Relaxed structures from a DFT study of Al on Sn's site in free-standing monolayer SnS (puckered)

They can include metastable forms and reference structures, such as a clean host or a free molecule. Learned potentials proposed many of the starting structures, and made any amorphous part.

A slab (AlS50Sn49, charge +2, net moment 1 μB), relaxed in r2SCAN+rVV10:
100
Lattice="19.7938 0 0 0 21.7673 0 0 0 19" pbc="T T F"
S 2.03 2.571 7.802
Sn 4.088 4.402 7.838
Sn 19.733 21.634 7.892
Sn 7.996 4.323 7.995
Sn 3.936 0.05 8.069
Sn 11.886 4.305 8.06
Sn 0.027 4.355 8.068
Sn 15.797 4.408 8.062
Sn 0.046 8.71 8.149
Sn 3.958 8.721 8.143
Sn 7.958 8.773 8.118
Sn 0.015 13.033 8.148
Sn 3.971 13.038 8.141
Sn 3.975 17.376 8.103
Sn 15.823 17.388 8.136
Sn 19.791 17.35 8.075
Sn 15.808 21.743 8.11
Sn 15.848 8.711 8.186
Sn 11.87 8.771 8.167
Sn 11.917 13.021 8.238
Sn 15.858 13.046 8.194
Sn 7.912 13.052 8.183
Sn 7.933 17.383 8.182
Sn 11.874 17.407 8.178
Sn 11.862 21.732 8.154
Sn 7.893 21.765 8.17
S 5.982 2.621 8.406
S 17.777 2.68 8.425
S 1.988 20.035 8.44
S 9.917 2.561 8.516
S 13.875 2.61 8.535
S 1.977 6.917 8.513
S 5.985 7.022 8.454
S 9.916 7.016 8.542
S 1.989 15.634 8.534
S 17.795 19.98 8.527
S 17.89 6.923 8.551
S 13.833 7.036 8.575
S 2 11.314 8.609
S 5.936 11.293 8.618
S 17.812 11.307 8.625
S 9.907 15.634 8.624
S 17.81 15.642 8.561
S 5.961 15.65 8.588
S 13.842 15.671 8.629
S 9.876 20.032 8.614
S 13.851 20.001 8.582
S 5.866 20.092 8.647
S 13.931 11.233 8.67
S 9.912 11.338 8.661
Al 1.761 2.135 9.996
S 0.102 0.602 10.383
S 4.081 4.751 10.413
S 7.938 4.77 10.54
S 15.867 0.444 10.625
S 3.608 0.9 10.555
S 0.632 4.046 10.628
S 11.851 4.768 10.6
S 15.805 4.889 10.621
S 0.024 17.843 10.61
S 3.931 17.834 10.641
S 11.881 0.439 10.68
S 7.847 0.499 10.672
S 0.038 9.144 10.691
S 3.955 9.066 10.69
S 7.912 9.113 10.675
S 11.863 9.152 10.731
S 0.007 13.484 10.689
S 3.965 13.501 10.683
S 7.912 13.487 10.729
S 15.848 13.514 10.732
S 7.892 17.866 10.727
S 11.861 17.875 10.716
S 15.858 17.853 10.685
S 15.961 8.986 10.772
S 11.926 13.442 10.782
Sn 17.855 2.244 10.965
Sn 5.846 2.369 10.985
Sn 2.081 6.293 11.014
Sn 5.992 6.525 10.976
Sn 1.964 19.616 10.998
Sn 9.862 2.17 11.076
Sn 13.872 2.157 11.076
Sn 9.889 6.499 11.06
Sn 13.758 6.512 11.102
Sn 17.589 6.78 11.07
Sn 1.99 15.24 11.075
Sn 5.931 15.226 11.123
Sn 17.835 15.24 11.101
Sn 13.86 19.602 11.133
Sn 17.825 19.565 11.071
Sn 2.019 10.85 11.152
Sn 5.92 10.82 11.154
Sn 13.829 10.847 11.193
Sn 9.855 10.862 11.198
Sn 17.905 10.886 11.161
Sn 9.908 15.195 11.153
Sn 13.879 15.243 11.16
Sn 5.913 19.551 11.156
Sn 9.889 19.617 11.161

A slab (AlS50Sn49, charge +1), relaxed in r2SCAN+rVV10:
100
Lattice="19.7938 0 0 0 21.7673 0 0 0 19" pbc="T T F"
S 2.032 2.576 7.781
Sn 4.091 4.413 7.853
Sn 19.731 21.635 7.895
Sn 8.002 4.339 8.021
Sn 0.021 4.362 8.038
Sn 3.941 0.042 8.057
Sn 11.885 4.321 8.092
Sn 15.792 4.424 8.092
Sn 0.04 8.705 8.148
Sn 3.959 8.714 8.125
Sn 7.958 8.756 8.105
Sn 0.001 17.346 8.135
Sn 7.895 21.746 8.144
Sn 11.863 21.718 8.138
Sn 15.807 21.735 8.103
Sn 15.844 8.701 8.188
Sn 11.862 8.76 8.158
Sn 0.014 13.044 8.182
Sn 3.971 13.051 8.169
Sn 7.909 13.07 8.214
Sn 15.859 13.058 8.228
Sn 3.972 17.374 8.159
Sn 7.934 17.387 8.248
Sn 11.875 17.412 8.242
Sn 15.828 17.389 8.2
Sn 11.918 13.033 8.274
S 5.984 2.638 8.403
S 17.771 2.693 8.424
S 1.984 20.035 8.442
S 9.92 2.574 8.52
S 13.876 2.624 8.543
S 1.975 6.919 8.514
S 5.982 7.009 8.462
S 17.799 19.979 8.539
S 17.897 6.91 8.57
S 9.916 7.002 8.56
S 13.829 7.031 8.592
S 1.999 11.317 8.605
S 5.938 11.3 8.611
S 17.808 11.31 8.628
S 1.985 15.633 8.6
S 17.814 15.643 8.63
S 5.958 15.658 8.65
S 9.879 20.015 8.625
S 13.857 19.987 8.594
S 13.934 11.237 8.671
S 9.91 11.351 8.658
S 9.911 15.636 8.687
S 13.846 15.676 8.693
S 5.867 20.071 8.652
Al 1.759 2.149 9.97
S 0.102 0.615 10.379
S 4.068 4.745 10.421
S 3.598 0.909 10.538
S 15.87 0.449 10.615
S 7.843 0.494 10.647
S 0.621 4.059 10.599
S 7.933 4.767 10.56
S 11.85 4.765 10.625
S 15.802 4.894 10.646
S 11.883 0.436 10.663
S 0.036 9.148 10.685
S 3.952 9.069 10.67
S 7.908 9.115 10.659
S 11.857 9.162 10.719
S 0.007 13.461 10.72
S 3.965 13.481 10.708
S 0.027 17.862 10.655
S 3.922 17.852 10.684
S 15.866 17.871 10.735
S 15.96 8.988 10.769
S 11.932 13.423 10.819
S 7.908 13.475 10.76
S 15.85 13.499 10.764
S 7.895 17.874 10.781
S 11.865 17.888 10.769
Sn 17.854 2.251 10.954
Sn 5.851 2.362 10.971
Sn 2.07 6.297 11.006
Sn 5.983 6.522 10.983
Sn 1.963 19.639 11
Sn 9.86 2.162 11.071
Sn 13.869 2.155 11.075
Sn 9.886 6.499 11.079
Sn 13.752 6.52 11.118
Sn 17.59 6.783 11.082
Sn 5.917 10.819 11.134
Sn 2.021 10.851 11.137
Sn 1.991 15.217 11.141
Sn 13.863 19.622 11.141
Sn 17.83 19.588 11.081
Sn 9.847 10.863 11.183
Sn 13.821 10.852 11.184
Sn 17.904 10.887 11.155
Sn 5.924 15.211 11.181
Sn 9.906 15.177 11.21
Sn 13.884 15.228 11.219
Sn 17.841 15.22 11.166
Sn 5.912 19.569 11.158
Sn 9.89 19.637 11.167

A slab (AlS50Sn49, charge +1), relaxed in r2SCAN+rVV10:
100
Lattice="19.7938 0 0 0 21.7673 0 0 0 19" pbc="T T F"
S 2.026 2.593 7.77
Sn 4.086 4.42 7.836
Sn 19.727 21.638 7.888
Sn 3.936 0.046 8.048
Sn 7.997 4.346 8.002
Sn 0.018 4.379 8.028
Sn 11.88 4.328 8.072
Sn 15.786 4.434 8.072
Sn 0.035 8.725 8.15
Sn 3.957 8.732 8.126
Sn 7.953 8.774 8.105
Sn 19.788 17.351 8.145
Sn 7.89 21.748 8.125
Sn 11.859 21.721 8.122
Sn 15.802 21.737 8.089
Sn 15.837 8.722 8.187
Sn 11.856 8.779 8.155
Sn 0.01 13.06 8.2
Sn 3.966 13.067 8.187
Sn 7.903 13.087 8.229
Sn 15.854 13.073 8.242
Sn 3.965 17.381 8.169
Sn 11.871 17.419 8.245
Sn 15.823 17.394 8.205
Sn 11.913 13.049 8.282
Sn 7.928 17.394 8.25
S 5.978 2.647 8.386
S 17.769 2.707 8.404
S 1.978 20.04 8.442
S 9.915 2.582 8.498
S 13.872 2.634 8.524
S 1.971 6.938 8.508
S 5.978 7.026 8.457
S 9.91 7.019 8.55
S 17.795 19.984 8.533
S 17.89 6.928 8.56
S 13.824 7.048 8.58
S 1.994 11.331 8.62
S 5.932 11.316 8.625
S 17.804 11.324 8.642
S 1.978 15.64 8.619
S 17.809 15.649 8.645
S 9.874 20.019 8.613
S 13.853 19.992 8.586
S 5.86 20.076 8.642
S 13.929 11.25 8.678
S 9.904 11.366 8.668
S 9.906 15.645 8.694
S 5.951 15.666 8.665
S 13.842 15.684 8.703
Al 1.756 2.161 9.96
S 0.098 0.631 10.367
S 4.062 4.754 10.406
S 3.596 0.922 10.527
S 7.929 4.771 10.541
S 11.878 0.447 10.643
S 7.839 0.506 10.625
S 15.868 0.465 10.597
S 0.618 4.072 10.589
S 11.847 4.771 10.606
S 15.798 4.898 10.627
S 3.95 9.074 10.674
S 7.905 9.122 10.661
S 0.032 9.153 10.691
S 11.853 9.167 10.719
S 0.002 13.471 10.74
S 3.959 13.494 10.728
S 0.02 17.878 10.662
S 3.916 17.869 10.69
S 15.861 17.887 10.738
S 15.956 8.991 10.771
S 11.926 13.436 10.827
S 7.903 13.488 10.776
S 15.844 13.51 10.779
S 7.888 17.894 10.78
S 11.86 17.906 10.769
Sn 17.847 2.268 10.935
Sn 5.849 2.374 10.956
Sn 2.068 6.309 10.998
Sn 5.979 6.525 10.975
Sn 1.956 19.656 11.003
Sn 9.856 2.173 11.05
Sn 13.864 2.169 11.056
Sn 9.881 6.503 11.065
Sn 13.748 6.525 11.102
Sn 17.588 6.785 11.07
Sn 5.914 10.823 11.145
Sn 2.018 10.854 11.149
Sn 13.856 19.64 11.136
Sn 17.823 19.605 11.079
Sn 9.845 10.869 11.19
Sn 13.819 10.852 11.188
Sn 17.898 10.89 11.165
Sn 1.985 15.227 11.16
Sn 5.919 15.225 11.197
Sn 9.902 15.189 11.218
Sn 13.877 15.238 11.23
Sn 17.835 15.231 11.182
Sn 5.907 19.59 11.153
Sn 9.884 19.658 11.158

A slab (AlS50Sn49, charge +1), relaxed in r2SCAN+rVV10:
100
Lattice="19.7938 0 0 0 21.7673 0 0 0 19" pbc="T T F"
Sn 19.419 4.684 7.73
S 2.22 2.262 7.822
Sn 3.894 0.038 8.047
Sn 15.586 4.49 8.031
Sn 15.835 -0.002 8.132
Sn 19.717 0.128 8.062
Sn 4.066 4.165 8.056
Sn 11.807 4.359 8.112
Sn 0.114 8.664 8.143
Sn 8.028 21.6 8.137
Sn 7.967 4.377 8.163
Sn 3.981 8.737 8.153
Sn 7.858 8.738 8.217
Sn 11.736 8.913 8.2
Sn 15.658 8.908 8.151
Sn 0.017 13.053 8.222
Sn 3.921 13.111 8.241
Sn 19.739 17.387 8.193
Sn 3.827 17.508 8.199
Sn 11.921 21.695 8.176
Sn 15.91 12.961 8.261
Sn 7.775 13.24 8.305
Sn 11.729 13.177 8.346
Sn 11.954 17.278 8.277
Sn 15.853 17.351 8.275
Sn 7.803 17.529 8.272
S 17.628 2.854 8.365
S 18.006 6.795 8.431
S 6.074 2.556 8.518
S 13.783 2.643 8.539
S 2.11 6.906 8.489
S 1.848 20.177 8.485
S 9.89 2.616 8.583
S 5.885 6.925 8.578
S 9.86 7.083 8.628
S 13.683 7.192 8.587
S 1.991 11.332 8.642
S 6.22 19.691 8.576
S 10.005 19.917 8.642
S 13.911 20.013 8.642
S 14.108 11.055 8.692
S 17.905 11.247 8.654
S 5.914 11.399 8.703
S 9.69 11.449 8.73
S 10.189 15.351 8.749
S 13.937 15.569 8.735
S 17.814 15.626 8.684
S 1.937 15.692 8.672
S 5.795 15.835 8.707
S 17.838 20.11 8.669
Al 1.624 2.739 9.931
S 0.196 4.508 10.249
S 0.252 1.018 10.532
S 4.158 0.204 10.587
S 7.999 0.359 10.65
S 15.898 0.586 10.627
S 3.466 3.937 10.623
S 11.852 4.824 10.64
S 15.688 4.959 10.569
S 11.913 0.442 10.7
S 7.935 4.899 10.705
S 16.112 8.809 10.69
S 0.108 9.022 10.692
S 3.946 9.155 10.705
S 19.766 17.889 10.707
S 3.788 18.082 10.715
S 7.754 9.038 10.804
S 11.737 9.317 10.766
S 15.921 13.414 10.805
S 0.015 13.473 10.767
S 3.91 13.531 10.779
S 7.77 13.703 10.847
S 8.178 17.575 10.811
S 11.992 17.832 10.796
S 15.88 17.857 10.806
Sn 17.774 2.476 10.942
S 12.113 13.124 10.892
Sn 2.048 6.236 10.959
Sn 17.655 6.687 10.984
Sn 5.964 2.062 11.056
Sn 9.915 2.128 11.114
Sn 13.858 2.225 11.087
Sn 13.729 6.64 11.103
Sn 6.155 6.801 11.096
Sn 1.836 19.791 11.051
Sn 5.752 19.835 11.099
Sn 9.943 6.556 11.153
Sn 17.912 10.713 11.167
Sn 1.975 10.854 11.172
Sn 5.828 10.924 11.213
Sn 9.797 10.994 11.235
Sn 13.747 11.011 11.225
Sn 17.85 15.196 11.223
Sn 1.925 15.255 11.208
Sn 5.78 15.381 11.244
Sn 9.971 19.509 11.19
Sn 13.905 19.611 11.185
Sn 17.81 19.595 11.179
Sn 13.92 15.08 11.262
Sn 9.735 15.44 11.27

A slab (AlS50Sn49, net moment 1 μB), relaxed in r2SCAN+rVV10:
100
Lattice="19.7938 0 0 0 21.7673 0 0 0 19" pbc="T T F"
Sn 4.018 4.355 7.904
Sn 19.747 21.666 7.898
Sn 3.942 0.076 8.037
S 2.016 2.569 7.951
Sn 7.976 4.336 8.002
Sn 11.905 4.338 8.028
Sn 15.844 4.277 7.979
Sn 0.046 8.7 8.019
Sn 11.886 8.709 8.021
Sn 7.951 8.75 8.038
Sn 15.761 8.838 7.954
Sn 7.903 0.005 8.103
Sn 3.897 8.625 8.133
Sn 3.962 13.044 8.103
Sn 7.889 13.047 8.126
Sn 0.01 13.057 8.074
Sn 11.848 13.123 8.118
Sn 15.825 13.091 8.077
Sn 0.009 17.372 8.063
Sn 3.974 17.401 8.093
Sn 11.841 17.431 8.141
Sn 15.821 17.407 8.098
Sn 11.863 21.733 8.076
Sn 15.82 21.734 8.076
S 17.73 7.122 8.173
Sn 7.884 17.441 8.157
S 5.981 2.608 8.42
S 5.983 7.009 8.439
S 13.863 6.986 8.399
S 2.001 20.039 8.417
S 9.927 2.598 8.47
S 13.869 2.573 8.459
S 17.827 2.568 8.491
S 9.917 6.974 8.453
S 1.989 11.332 8.521
S 5.916 11.27 8.52
S 17.811 11.333 8.461
S 9.896 11.351 8.53
S 13.819 11.398 8.519
S 1.998 15.663 8.517
S 17.813 15.674 8.522
S 13.848 19.996 8.52
S 17.802 19.977 8.482
Sn 19.73 4.45 8.634
S 1.931 6.82 8.581
S 5.944 15.674 8.57
S 9.844 15.706 8.58
S 13.835 15.694 8.559
S 9.884 20.02 8.556
S 5.891 20.096 8.587
Al 1.846 1.992 10.114
S 0.117 0.491 10.412
S 4.132 4.745 10.464
S 7.967 4.779 10.532
S 11.931 4.799 10.545
S 15.884 4.816 10.481
S 15.828 9.133 10.515
S 11.892 0.446 10.599
S 15.84 0.388 10.599
S 7.899 0.491 10.612
S 3.711 0.767 10.57
Sn 18.002 6.374 10.61
S 7.935 9.128 10.581
S 11.892 9.131 10.561
S 19.77 9.119 10.553
S -0.002 13.487 10.607
S 3.958 13.476 10.638
S 15.835 13.505 10.613
S 0.023 17.852 10.585
S 3.943 17.86 10.617
S 15.847 17.863 10.635
S 3.927 9.072 10.653
S 7.894 13.469 10.661
S 11.85 13.527 10.658
S 7.876 17.906 10.696
S 11.855 17.867 10.67
Sn 13.933 6.563 10.933
Sn 17.855 2.13 11.009
Sn 9.897 2.189 11.012
Sn 13.879 2.165 10.996
Sn 5.903 2.33 10.978
Sn 6.027 6.536 10.959
Sn 9.965 6.521 10.979
Sn 1.946 10.823 11.041
Sn 5.92 10.82 11.045
Sn 17.814 10.84 10.989
Sn 9.915 10.856 11.045
Sn 13.877 10.854 11.029
Sn 1.978 15.215 11.05
Sn 1.968 19.622 10.967
Sn 17.822 19.562 11.015
S 0.853 3.779 11.057
Sn 2.084 6.205 11.097
Sn 5.919 15.204 11.092
Sn 9.863 15.226 11.102
Sn 13.852 15.232 11.081
Sn 17.82 15.214 11.052
Sn 5.905 19.599 11.09
Sn 9.884 19.63 11.089
Sn 13.851 19.603 11.061

A slab (AlS50Sn49, net moment 1 μB), relaxed in r2SCAN+rVV10:
100
Lattice="19.7938 0 0 0 21.7673 0 0 0 19" pbc="T T F"
Sn 19.741 4.355 7.903
Sn 7.997 8.839 7.943
Sn 4.012 21.667 7.904
Sn 0.023 0.078 8.043
S 1.951 2.57 7.954
Sn 7.914 4.272 7.975
Sn 11.852 4.334 8.025
Sn 15.781 4.333 7.999
Sn 3.918 8.697 8.008
Sn 11.871 8.706 8.009
Sn 15.807 8.748 8.026
Sn 15.856 0.007 8.111
Sn 0.067 8.619 8.122
Sn 0.002 13.042 8.093
Sn 15.87 13.047 8.116
Sn 3.954 13.058 8.065
Sn 7.931 13.092 8.068
Sn 11.91 13.123 8.107
Sn 3.954 17.375 8.065
Sn 7.936 17.409 8.099
Sn 11.917 17.433 8.142
Sn 19.784 17.405 8.096
Sn 7.937 21.735 8.084
Sn 11.894 21.732 8.081
S 6.03 7.122 8.164
Sn 15.874 17.445 8.158
S 17.777 2.607 8.42
S 9.894 6.986 8.389
S 13.841 6.972 8.442
S 17.774 7.006 8.43
S 5.945 11.334 8.45
S 1.964 20.041 8.425
S 5.932 2.565 8.493
S 9.889 2.569 8.462
S 13.829 2.596 8.471
S 1.974 11.331 8.509
S 17.843 11.268 8.508
S 9.938 11.399 8.507
S 13.862 11.352 8.517
S 1.965 15.665 8.516
S 5.944 15.675 8.521
S 5.956 19.977 8.49
S 9.909 19.996 8.527
Sn 4.028 4.45 8.63
S 2.032 6.815 8.576
S 9.923 15.696 8.556
S 13.915 15.709 8.575
S 17.814 15.677 8.567
S 13.874 20.021 8.562
S 17.868 20.1 8.596
Al 2.121 1.996 10.118
S 3.848 0.493 10.419
S 19.62 4.748 10.464
S 7.875 4.818 10.475
S 11.825 4.802 10.54
S 15.788 4.782 10.527
S 3.987 9.12 10.541
S 7.929 9.136 10.503
S 11.866 9.132 10.548
S 7.919 0.388 10.608
S 11.865 0.447 10.605
S 15.858 0.494 10.62
S 0.255 0.772 10.576
Sn 5.759 6.377 10.602
S 0.035 9.07 10.641
S 15.821 9.129 10.568
S 0.005 13.472 10.629
S 3.963 13.483 10.599
S 7.922 13.501 10.605
S 11.909 13.524 10.648
S 3.94 17.849 10.589
S 0.021 17.859 10.621
S 7.91 17.859 10.638
S 15.865 13.465 10.651
S 11.903 17.864 10.671
S 15.881 17.904 10.698
Sn 9.826 6.569 10.924
Sn 5.905 2.133 11.012
Sn 9.879 2.165 11
Sn 13.859 2.192 11.015
Sn 17.856 2.336 10.978
Sn 13.791 6.526 10.97
Sn 17.726 6.542 10.952
Sn 2.017 10.822 11.03
Sn 5.944 10.841 10.978
Sn 17.836 10.82 11.033
Sn 9.882 10.856 11.018
Sn 13.841 10.857 11.032
Sn 1.984 15.21 11.046
Sn 5.937 15.209 11.048
Sn 1.996 19.62 10.973
Sn 5.935 19.557 11.022
S 3.114 3.786 11.057
Sn 1.873 6.21 11.093
Sn 9.906 15.228 11.077
Sn 13.896 15.222 11.096
Sn 17.838 15.199 11.088
Sn 9.906 19.599 11.066
Sn 13.873 19.627 11.094
Sn 17.852 19.596 11.097

A slab (AlS50Sn49, net moment 1 μB), relaxed in r2SCAN+rVV10:
100
Lattice="19.7938 0 0 0 21.7673 0 0 0 19" pbc="T T F"
Sn 19.755 4.392 7.908
Sn 4.024 21.701 7.893
Sn 0.037 0.112 8.031
S 1.967 2.611 7.952
Sn 7.925 4.31 7.984
Sn 11.864 4.374 8.033
Sn 15.795 4.371 8.005
Sn 3.929 8.73 8.025
Sn 11.885 8.74 8.026
Sn 15.82 8.783 8.043
Sn 8.009 8.871 7.959
Sn 7.951 0.002 8.074
Sn 11.908 0 8.072
Sn 15.87 0.043 8.101
Sn 0.08 8.655 8.139
Sn 0.016 13.072 8.099
Sn 3.967 13.087 8.07
Sn 7.946 13.122 8.073
Sn 15.883 13.075 8.122
Sn 11.923 13.152 8.114
Sn 0.003 17.433 8.085
Sn 3.968 17.405 8.054
Sn 7.95 17.44 8.09
Sn 11.931 17.464 8.134
Sn 15.887 17.474 8.149
S 6.041 7.154 8.181
S 17.791 2.643 8.419
S 9.907 7.019 8.405
S 17.788 7.041 8.445
S 1.977 20.074 8.411
S 5.945 2.6 8.492
S 9.902 2.607 8.462
S 13.842 2.633 8.471
S 13.854 7.007 8.458
S 17.857 11.298 8.519
S 1.988 11.362 8.52
S 5.96 11.365 8.46
S 9.952 11.43 8.519
S 13.875 11.381 8.53
S 1.979 15.695 8.509
S 5.958 15.706 8.515
S 5.969 20.011 8.476
S 9.924 20.03 8.515
S 13.887 20.056 8.55
Sn 4.041 4.484 8.633
S 2.047 6.849 8.591
S 9.937 15.727 8.551
S 13.929 15.739 8.571
S 17.827 15.706 8.562
S 17.882 20.135 8.581
Al 2.134 2.027 10.114
S 3.861 0.522 10.41
S 7.885 4.848 10.487
S 15.804 4.811 10.536
S 19.637 4.776 10.471
S 7.942 9.17 10.519
S 7.932 0.416 10.598
S 11.879 0.477 10.597
S 15.872 0.524 10.611
S 0.27 0.802 10.566
S 11.839 4.831 10.551
Sn 5.77 6.41 10.619
S 4.002 9.156 10.558
S 11.878 9.166 10.565
S 15.835 9.163 10.585
S 0.019 13.51 10.632
S 3.978 13.522 10.602
S 7.936 13.54 10.608
S 0.034 17.892 10.608
S 3.954 17.883 10.576
S 7.924 17.895 10.627
S 0.05 9.105 10.657
S 15.878 13.502 10.655
S 11.922 13.562 10.653
S 11.918 17.899 10.662
S 15.896 17.941 10.687
Sn 9.837 6.596 10.938
Sn 5.915 2.159 11.01
Sn 9.891 2.194 10.998
Sn 13.874 2.221 11.013
Sn 17.872 2.364 10.975
Sn 13.806 6.554 10.984
Sn 17.743 6.569 10.965
Sn 2.031 10.858 11.043
Sn 5.957 10.878 10.99
Sn 9.894 10.89 11.03
Sn 13.855 10.891 11.046
Sn 17.852 10.855 11.046
Sn 1.998 15.25 11.042
Sn 5.951 15.249 11.045
Sn 5.949 19.593 11.009
Sn 2.009 19.653 10.96
S 3.13 3.812 11.06
Sn 1.893 6.235 11.107
Sn 17.852 15.238 11.085
Sn 9.92 15.268 11.075
Sn 13.91 15.261 11.095
Sn 9.921 19.635 11.055
Sn 17.867 19.632 11.083
Sn 13.888 19.664 11.083

A slab (AlS50Sn49, net moment 1 μB), relaxed in r2SCAN+rVV10:
100
Lattice="19.7938 0 0 0 21.7673 0 0 0 19" pbc="T T F"
Sn 7.916 0.001 8.038
Sn 15.837 0.003 8.031
Sn 7.931 4.346 8.016
Sn 11.877 4.343 8.049
Sn 15.824 4.346 8.01
Sn 3.984 4.379 7.96
Sn 19.768 4.381 7.956
Sn 0.005 8.701 8.04
Sn 3.954 8.702 8.042
Sn 3.963 17.388 8.032
Sn 19.79 17.39 8.03
Sn 3.963 21.741 7.96
Sn 19.791 21.744 7.956
Sn 11.875 21.756 8.044
Sn 7.921 8.704 8.062
Sn 11.875 8.7 8.072
Sn 15.831 8.707 8.058
Sn 3.963 13.048 8.053
Sn 19.79 13.049 8.053
Sn 7.923 13.054 8.075
Sn 11.877 13.057 8.092
Sn 15.83 13.055 8.076
Sn 7.918 17.416 8.071
Sn 11.877 17.424 8.083
Sn 15.835 17.416 8.068
S 1.979 2.63 8.211
S 5.939 2.619 8.406
S 17.813 2.621 8.402
S 1.98 20.018 8.409
S 9.898 2.608 8.466
S 13.855 2.607 8.463
S 1.979 6.959 8.459
S 5.937 6.97 8.459
S 9.896 6.963 8.488
S 13.855 6.966 8.484
S 17.815 6.97 8.454
S 1.98 11.321 8.481
S 5.945 11.318 8.491
S 9.903 11.32 8.513
S 13.851 11.318 8.512
S 17.808 11.319 8.49
S 1.98 15.661 8.47
S 5.948 15.668 8.491
S 9.897 15.69 8.518
S 13.857 15.691 8.519
S 17.805 15.67 8.491
S 5.928 20.032 8.466
S 9.891 20.029 8.487
S 13.862 20.031 8.484
S 17.827 20.033 8.457
Al 1.981 2.006 10.419
S 0.136 0.567 10.471
S 3.825 0.566 10.474
S 0.02 4.716 10.506
S 3.936 4.716 10.508
S 15.849 4.773 10.544
S 11.877 0.439 10.57
S 7.877 0.46 10.557
S 15.877 0.456 10.551
S 7.903 4.77 10.55
S 11.878 4.782 10.579
S 0.005 9.132 10.572
S 3.956 9.132 10.574
S 7.914 9.128 10.594
S 11.876 9.126 10.606
S 15.842 9.127 10.591
S 0 13.494 10.582
S 3.959 13.494 10.581
S 7.92 13.499 10.604
S 11.878 13.505 10.621
S 15.833 13.499 10.606
S 0.009 17.855 10.553
S 3.951 17.853 10.555
S 7.9 17.878 10.602
S 11.877 17.881 10.611
S 15.854 17.88 10.599
Sn 5.875 2.234 10.947
Sn 17.882 2.23 10.942
Sn 9.876 2.164 10.998
Sn 13.879 2.163 10.994
Sn 1.977 6.437 10.979
Sn 5.898 6.476 10.978
Sn 9.887 6.503 11.013
Sn 13.866 6.507 11.009
Sn 17.851 6.478 10.974
Sn 1.98 10.864 11.009
Sn 5.931 10.86 11.019
Sn 9.892 10.858 11.039
Sn 13.861 10.856 11.038
Sn 17.823 10.86 11.017
Sn 1.979 15.232 11.004
Sn 5.934 15.227 11.02
Sn 9.897 15.234 11.043
Sn 13.858 15.236 11.044
Sn 17.818 15.228 11.021
Sn 1.98 19.603 10.952
Sn 5.924 19.593 10.992
Sn 9.891 19.616 11.02
Sn 13.863 19.617 11.017
Sn 17.83 19.598 10.984

A slab (AlS50Sn49, net moment 1 μB), relaxed in r2SCAN+rVV10:
100
Lattice="19.7938 0 0 0 21.7673 0 0 0 19" pbc="T T F"
Sn 4.012 4.365 7.905
Sn 19.743 21.674 7.898
Sn 3.938 0.084 8.035
S 2.005 2.586 7.952
Sn 7.973 4.342 8.002
Sn 11.903 4.346 8.031
Sn 15.842 4.284 7.982
Sn 0.045 8.707 8.023
Sn 11.883 8.715 8.024
Sn 7.948 8.757 8.039
Sn 15.759 8.845 7.958
Sn 7.899 0.014 8.104
Sn 3.895 8.629 8.136
Sn 3.959 13.048 8.101
Sn 0.007 13.062 8.072
Sn 7.886 13.052 8.124
Sn 11.845 13.128 8.116
Sn 15.822 13.098 8.075
Sn 0.005 17.378 8.06
Sn 3.972 17.407 8.09
Sn 11.836 17.439 8.139
Sn 15.817 17.414 8.096
Sn 11.859 21.74 8.076
Sn 15.815 21.742 8.077
S 17.728 7.128 8.176
Sn 7.881 17.448 8.154
S 5.977 2.615 8.417
S 5.981 7.015 8.44
S 13.861 6.994 8.403
S 1.997 20.047 8.415
S 9.926 2.605 8.471
S 13.865 2.58 8.462
S 17.822 2.574 8.493
S 9.914 6.981 8.454
S 1.986 11.337 8.521
S 5.912 11.274 8.518
S 17.809 11.339 8.461
S 9.893 11.357 8.53
S 13.817 11.404 8.519
S 1.995 15.669 8.514
S 17.809 15.68 8.519
S 13.844 20.003 8.52
S 17.797 19.984 8.48
Sn 19.725 4.456 8.635
S 1.928 6.825 8.585
S 5.941 15.68 8.566
S 9.84 15.712 8.576
S 13.831 15.7 8.556
S 9.881 20.028 8.556
S 5.886 20.107 8.585
Al 1.839 2.002 10.113
S 0.112 0.498 10.413
S 4.132 4.752 10.467
S 7.966 4.786 10.532
S 11.929 4.806 10.549
S 15.882 4.824 10.485
S 15.827 9.142 10.518
S 15.836 0.393 10.602
S 7.895 0.498 10.614
S 11.889 0.452 10.601
S 3.704 0.777 10.568
Sn 17.997 6.387 10.616
S 7.933 9.137 10.582
S 11.889 9.14 10.563
S 19.767 9.128 10.556
S 3.955 13.483 10.635
S 15.832 13.511 10.611
S 19.79 13.495 10.605
S 0.02 17.858 10.581
S 3.94 17.867 10.613
S 15.844 17.869 10.633
S 3.925 9.078 10.654
S 7.89 13.475 10.658
S 11.847 13.534 10.656
S 7.872 17.913 10.693
S 11.851 17.872 10.668
Sn 13.93 6.571 10.937
Sn 17.851 2.136 11.011
Sn 9.894 2.196 11.014
Sn 13.876 2.17 10.998
Sn 5.897 2.34 10.974
Sn 6.027 6.542 10.96
Sn 9.962 6.529 10.981
Sn 1.944 10.831 11.043
Sn 5.918 10.828 11.044
Sn 9.914 10.865 11.046
Sn 13.874 10.863 11.03
Sn 17.81 10.851 10.99
Sn 1.976 15.222 11.047
Sn 17.817 15.221 11.049
Sn 1.965 19.628 10.965
Sn 17.819 19.567 11.013
S 0.846 3.789 11.059
Sn 2.084 6.213 11.102
Sn 5.916 15.211 11.089
Sn 9.859 15.232 11.099
Sn 13.848 15.239 11.079
Sn 5.901 19.606 11.087
Sn 9.88 19.636 11.088
Sn 13.847 19.609 11.061
